Simulation summary

Calculations on the reaction Ta(NMe2)5 → Ta(NMe2)4* + NMe2* (dissociative adsorption) on unpassivated W(110) surface (1.13 nm² supercell) with RPBE//r2SCAN+rVV10 (remark: not checked against measurements; other bonds change too) yield a reaction energy ΔE, separated reactants → product of 0.48 eV.

With PBEsol on r2SCAN geometries, we obtain for Cu substituting for W in amorphous W$_{39}$Si$_{23}$N$_{38}$ (averaged over the different sites) (remark: not checked against measurements; a learned potential made the glass; some hops differ from the host atom's; only 2 sites gave a value; sites were chosen for an easy hop of the host's atom) a binding energy with an adjacent tungsten vacancy, positive when binding is favorable of 0.47 eV and a ΔE$_{a}$ vs W self-diffusion, vacancy hop (barrier difference − binding) of -0.86 eV.

With B3LYP-D4/C-PCM with no outer waters, we obtain for aqueous [WF(OH)5]²⁻ (octahedral, triplet) a W-F distance of 2.046 Å, a shortest bond distance r(W–OH) of 1.999 Å and a W–OH bond length (max) of 2.105 Å.

With PBEsol on r2SCAN+rVV10 geometries, we obtain for a metal-ferroelectric-metal stack of (111)-oriented Pca2_1 Hf$_{0.5}$Zr$_{0.5}$O$_{2}$ and Pt(111) electrodes at zero bias (6 cation planes thick, ordered alloy, fcc Pt strained to fit the film, abrupt single-domain model, polarization counted from cubic fluorite, with 1/2 N added for each outermost cation at its top interface, at the top electrode) (remark: the same calculation in r2SCAN+rVV10 missed its lab check; an electrode reconstructed; includes any change in the interface's bonding) a ferroelectric modulation of the electron barrier height (polarisation away from minus towards the electrode) of 0.69 eV.

With DD-r2SCAN, we obtain for a Zr-on-Al substitution complexed with a Zn-on-Al substitution in corundum (Al$_{2}$O$_{3}$) (minimum-energy configuration at every charge state) (remark: the supercell may bias an open shell's anisotropy; not checked against measurements) a dΔE_f/dε for (001) in-plane biaxial strain (positive in tension), q = -1, ε$_{F}$ = 0 at the VBM of -600 meV/%, a dE_f/dε for uniaxial stress ∥ [100] (ε > 0 in tension, q = -1, E$_{F}$ = E$_{VBM}$, min. over orientations) of -235 meV/% and a max ∂E$_{form}$/∂ε for [100] uniaxial stress, tension positive, maximum taken over orientations, charge state q = -1, ε$_{F}$ = VBM of -197 meV/%.

Calculations on the gas-phase dissociative electron attachment e⁻ + NbCl4(OSiMe3) → NbCl3(OSiMe3)⁻ + Cl with PBE0-D3(BJ)//ωB97X-D3(BJ) (remark: not checked against measurements) yield a thermodynamic threshold (T = 0 K) of 1.33 eV.

Calculations on NO on aluminum-terminated D0₂₃-structured ZrAl$_{3}$(110) with r2SCAN+rVV10//rev-vdW-DF2 (remark: the same calculation in rev-vdW-DF2 missed its lab check on binding energies; some starts fell apart, so it may be short-lived) yield an adsorption Gibbs free energy ΔG$_{ads}$(T, p) at T = 200 °C and p = 10 Pa, harmonic approximation of -1.91 eV, an adsorption Gibbs free energy ΔG$_{ads}$(T, p) at T = 300 °C and p = 10 Pa, harmonic approximation of -1.65 eV and an adsorption Gibbs free energy ΔG$_{ads}$(T, p) at T = 400 °C and p = 10 Pa, harmonic approximation of -1.38 eV.

With r2SCAN molecular dynamics, we obtain for a recoiling Al atom in AlF3 (α-AlF3 structure, bonded to 6 F, 176-atom cell at 0 K, kicked along [0.3 0.7 -1 0.59], 9° from pointing at a bonded neighbour, on a line that passes 0.3 Å from the F atom 1.8 Å ahead) a greatest distance of the primary recoil atom from its original site for an initial kinetic energy of 42.8 eV of 2.09 Å, a greatest distance of the primary recoil atom from its original site for an initial kinetic energy of 51.4 eV of 2.70 Å, a greatest distance of the primary recoil atom from its original site for an initial kinetic energy of 61.6 eV of 3.06 Å, a greatest distance of the primary recoil atom from its original site for an initial kinetic energy of 67.5 eV of 3.25 Å and a greatest distance of the primary recoil atom from its original site for an initial kinetic energy of 74 eV of 3.43 Å.

Calculations on calcium and hafnium co-doped Al$_{0.67}$Sc$_{0.33}$N, rocksalt phase, at 4.17% and 4.17% of the cation sites, respectively (fully relaxed Al$_{28}$Sc$_{16}$Hf$_{2}$Ca$_{2}$N$_{48}$ supercell, one special quasi-random structure) with r2SCAN+rVV10 yield a V per cation of 19.52 Å3.

Calculations on an Re atom dissolved interstitially in amorphous NbN (atom relaxed after insertion at the largest voids, unweighted mean over sites) with r2SCAN (remark: a learned potential made the glass) yield a Bader partial charge of rhenium at the transition state of the lowest-activation-energy hop of 0.53 e, a V$_{B}$(Re) at the TS of the lowest-E$_{a}$ hop of 17.2 Å3, an on-site magnetic moment of rhenium at the saddle point of the lowest-activation-energy hop of 0 Bohr magnetons and a Re nearest-neighbor distance in the transition state of the easiest hop of 2.00 Å.

With harmonic transition-state theory on optB88-vdW//rev-vdW-DF2, we obtain for the surface reaction WF$_{6}$* → WF$_{5}$* + F* on silicon-terminated tetragonal WSi$_{2}$(112) precovered with 3.2 N(CH$_{3}$)$_{2}$/nm² (supercell area of 1.24 nm²) (remark: the same calculation in rev-vdW-DF2 missed its lab check on clean surfaces' barriers; may be too fast, as any rise to the separated fragments isn't counted) a 200 °C forward rate constant, log10(k/s⁻¹) of 8.9, a 300 °C forward rate constant, log10(k/s⁻¹) of 9.4 and a 400 °C forward rate constant, log10(k/s⁻¹) of 9.8.

Calculations on the reaction Si-O + HF → Si-F + H-O of one molecule with one Si-O bond in amorphous CaMgSi2O6 (at one 1.91 Å bond picked for a low product, with the attacked Si bonded to 5 O, and the leaving O to 2 Si and 1 Mg at angles of 93° and 138° to the bond, in the product) with r2SCAN+rVV10 (remark: a learned potential made the glass; other bonds change too; the molecule splits at another bond first) yield a Si–O distance (attacked atom to leaving atom) of 2.94 Å, a d(Si–F) between the attacked atom and the F from the molecule of 1.79 Å, a distance d(F–H) between the molecule's F and the H being transferred of 3.80 Å and an interatomic distance between the departing O and the migrating H of 1.12 Å.

With ωB97M-V//ωB97X-D3(BJ), we obtain for the gas-phase dissociation GeMe(NMe2)⁺ → GeMe + NMe2⁺ (rearranged) (remark: not checked against measurements) a 0 K dissociation energy of 1.14 eV.

With HSE06 (partly with r2SCAN force constants) + T-matrix and Boltzmann transport, we obtain for a Ca-on-C substitution in 4H-SiC (4H, h-site C, charge +3, 1 unpaired electron, Ca off-site, no free-carrier scattering, 1×10²⁰ cm⁻³, direction-averaged) (remark: the same calculation in r2SCAN missed its lab check on dopants that give free carriers; the defect's scattering is probably a little low; leaves out scattering by the defect's spin or reorientation; may not be converged in the phonon mesh; rough, as its electronic state depends on the k-points) a lattice thermal conductivity at 300 K with a boundary scattering length of 20 nm of 21.7 W m⁻¹ K⁻¹, a lattice thermal conductivity at 300 K with a boundary scattering length of 100 nm of 41.3 W m⁻¹ K⁻¹ and a lattice thermal conductivity at 300 K with a boundary scattering length of 1000 nm of 63.3 W m⁻¹ K⁻¹.

With HSE06 on r2SCAN geometries, we obtain for an H on metal at an O vacancy holding one H (charge -1; with two electrons trapped on metals) in amorphous In-Ga oxide (In:Ga = 2:1) (remark: such values missed their lab check, which had only other elements; a learned potential made the glass; most sites may ionize in a larger cell; some sites aren't minima in HSE06; some sites include a lasting rearrangement of the glass; most sites are probably less stable than at charge +1) an avg. absolute ²H QCC (C_Q, 23 sites) of 0.066 MHz, a magnitude of the ²H NQCC C_Q, lowest of 23 sites of 0.033 MHz, a maximum magnitude of the ²H quadrupolar coupling constant C_Q over 23 sites of 0.098 MHz, a standard deviation (1σ) of the magnitude of the ²H quadrupolar coupling constant C_Q over 23 sites of 0.019 MHz, a size of the quadrupole coupling C_Q of ²H, mean over the 8 sites where it's bonded to 2 In of 0.056 MHz and a mean abs(C_Q) of ²H over 11 sites coordinated by 1 In and 1 Ga of 0.077 MHz.

With r2SCAN, we obtain for an O atom (bonded to 4 In; 3.68 Å from the defect) at an O vacancy with one H 4.4 Å away (charge -1; as H on metal; the missing O was bonded to 2 In and 2 Zn; the metals nearest to the vacant site are In at 1.8 Å, In at 2.0 Å, Zn at 2.2 Å, Zn at 3.2 Å and In at 3.5 Å) in In-Zn-O in the amorphous phase (In:Zn at. ratio 2:1) (remark: not checked against measurements; a learned potential made the glass; the structure isn't a minimum in HSE06; it may ionize in a larger cell; metals trap two of the electrons, and in HSE06 such forms are almost never as stable as charge +1; without the cell's charged background, about 0.2 eV higher per unit of positive charge; with the core hole its sign may differ) an initial-state contribution to the O 1s binding energy shift from the average over O atoms in the defect-free film of 0.04 eV and an initial-state O 1s core-level shift (CLS) from the same atom's binding energy in the pristine structure of 0.08 eV.